DFT results

the gas-phase reaction Sc(Me-amd)3 → Sc(CH3NC(CH3)NCH2)(Me-amd) + HMe-amd, HMe-amd: N,N'-dimethylacetamidine, Me-amd: N,N'-dimethylacetamidinate by optB88-vdW//PBE0-D3(BJ) (remark: not checked against measurements) -> ΔH_298K of reaction 281.0 kJ/mol
gas-phase oxidative addition RhCp(CO) + SiH4 → RhH(SiH3)Cp(CO) by PBE0-D3(BJ)//ωB97X-D3(BJ) (remark: the same calculation in ωB97M-V missed its lab check on transition metals' reaction enthalpies) -> 298 K reaction enthalpy -210.6 kJ/mol
vapor-phase conversion of Rh(CH2CHCH2)(CO)2 and AlH3 into RhH(CO)2 and AlH2(CH2CHCH2) by exchange of ligands by CCSD(T)//ωB97X-D3(BJ) (remark: not checked against measurements) -> 298 K reaction enthalpy 106.0 kJ/mol
gas-phase reaction S(OEt)2 → S(OH)(OEt) + C2H4 by ωB97M(2)//PBE0-D3(BJ) (remark: not checked against measurements) -> ΔH_298K for the reaction 74.3 kJ/mol
vapor-phase conversion of AlH(CH3)2 and SiH2I2 into Al(CH3)2I and SiH3I by exchange of ligands by CCSD(T)//ωB97X-D3(BJ) (remark: not checked against measurements) -> 298 K reaction enthalpy -86.0 kJ/mol
the gas-phase reaction SiMe(OMe)3 → SiHMe(OMe)2 + HCHO by r2SCAN-D4//PBE0-D3(BJ) (remark: not checked against measurements) -> ΔH_298K for the reaction 211.2 kJ/mol
vapor-phase conversion of CuCl and SiH2Cl2 into CuH and SiHCl3 by exchange of ligands by r2SCAN-D4//ωB97X-D3(BJ) (remark: not checked against measurements) -> 298 K reaction enthalpy 15.0 kJ/mol
gas-phase oxidative addition of HI to Ru(CO)4 to form RuHI(CO)4 by PW6B95-D3(BJ)//ωB97X-D3(BJ) (remark: the same calculation in ωB97M-V missed its lab check on transition metals' reaction enthalpies) -> 298 K reaction enthalpy -165.8 kJ/mol
the gas-phase reaction ZrCp2Cl2 + HF → ZrCpFCl2 + CpH by CCSD(T)//PBE0-D3(BJ) (remark: not checked against measurements) -> ΔH_298K for the reaction -5.4 kJ/mol
the gas-phase reaction HfCl3(NiPr2) → HfCl3(NHiPr) + propene by CCSD(T)//PBE0-D3(BJ) (remark: not checked against measurements) -> ΔH_298K for the reaction 78.8 kJ/mol
gas-phase reaction Al(N(CH3)2)2Cp → AlCp + CH3N(CH3)N(CH3)CH3 by rev-vdW-DF2//PBE0-D3(BJ) (remark: not checked against measurements) -> ΔH_298K of reaction 237.7 kJ/mol
gas-phase reaction P(NMe2)3 → PH(NMe2)2 + MeN=CH2 by CCSD(T)//PBE0-D3(BJ) (remark: not checked against measurements) -> ΔH_298K for the reaction 110.8 kJ/mol
gas-phase reaction C2H6 → C2H5 + H by r2SCAN-D4//PBE0-D3(BJ) (remark: not checked against measurements) -> ΔH_298K of reaction 399.5 kJ/mol
gas-phase reaction Si(CH3)3(OCH3) + SiF(OSiH3)3 → SiF(CH3)3 + Si(OCH3)(OSiH3)3, second reactant: a molecular model of a fluoride; surface modeled: silica by PBE0-D3(BJ)//ωB97X-D3(BJ) (remark: not checked against measurements) -> 298 K reaction enthalpy -12.1 kJ/mol
gas-phase reaction InCl2(NEt2) → InCl2(NHEt) + C2H4 by r2SCAN-D4//PBE0-D3(BJ) (remark: not checked against measurements) -> ΔH_298K for the reaction 81.5 kJ/mol
gas-phase formation of CH3Si(CH3)2SiH3 and SiH3CH3 from Si(CH3)4 and Si2H6 by silylation by CCSD(T)//ωB97X-D3(BJ) (remark: not checked against measurements) -> 298 K reaction enthalpy 9.0 kJ/mol
gas-phase reaction cyclo[C(CH3)CH2CH2CH2CH2CH] → cyclo[C(CH3)CH2CH2CH2CHCH] + H by ωB97M-V//PBE0-D3(BJ) (remark: not checked against measurements) -> ΔH_298K of reaction 347.6 kJ/mol
gas-phase reaction SbEt3 + HF → SbEt2F + C2H6 by CCSD(T)//PBE0-D3(BJ) (remark: not checked against measurements) -> ΔH_298K for the reaction -69.4 kJ/mol
gas-phase reaction MoO2Cl2 + H2O → MoO2Cl(OH) + HCl by ωB97M(2)//PBE0-D3(BJ) (remark: not checked against measurements) -> ΔH_298K for the reaction 27.6 kJ/mol
gas-phase silylation Rh(C2H4)2Cp + SiH4 → Rh(C2H4)2(SiH3) + CpH by r2SCAN-D4//ωB97X-D3(BJ) (remark: not checked against measurements) -> 298 K reaction enthalpy 98.6 kJ/mol
gas-phase reaction PtMe2(cod) + H2O → PtMe(OH)(cod) + CH4, cod: 1,5-cyclooctadiene by ωB97M(2)//PBE0-D3(BJ) (remark: not checked against measurements) -> ΔH_298K for the reaction -27.4 kJ/mol
gas-phase protolysis CoCp(CO)2 + CH3OH → Co(CH3O)(CO)2 + CpH by PBE0-D3(BJ)//ωB97X-D3(BJ) (remark: the same calculation in ωB97M-V missed its lab check on transition metals' reaction enthalpies) -> 298 K reaction enthalpy 139.2 kJ/mol
gas-phase reaction Cu(OEt) → Cu(OH) + C2H4 by PBE0-D3(BJ) (remark: not checked against measurements) -> ΔH_298K for the reaction 65.3 kJ/mol, entropy of reaction, ΔS_rxn (T = 298 K, P = 1 bar) 144 J/(mol K)
gas-phase reaction GaMe2(OiPr) + NH3 → GaMe2(NH2) + iPrOH by PBE0-D3(BJ) (remark: not checked against measurements) -> ΔH_298K for the reaction 20.9 kJ/mol, entropy of reaction, ΔS_rxn (T = 298 K, P = 1 bar) 25 J/(mol K)